Computed values

r2SCAN run on orthorhombic Ti₃C₂N (space group #71), (103)-oriented surface finished: surface energy = 1.61 J m⁻²
r2SCAN run on monoclinic CdRbGe (space group #14), (011)-oriented surface finished: surface energy = 0.30 J m⁻²
r2SCAN run on C11b NbSi₂ (space group #139), (103)-oriented surface finished: surface energy = 1.82 J m⁻²
r2SCAN run on monoclinic RuInO₄ (space group #13), (110)-oriented surface finished: surface energy = 1.29 J m⁻²